First-principles data

MgCd₃Te₄ (space group Amm2) by DFT-r2SCAN → temperature derivative of the valence band maximum energy at 300 K without thermal expansion 0.21 meV/K, VBM ZPR (fixed lattice) 27 meV, electron–phonon renormalisation of the valence band maximum at 300 K with fixed lattice parameters 77 meV
Ba2GaAlTe5 (space group Cmc21) by r2SCAN+rVV10 → E_form -1.2 eV atom⁻¹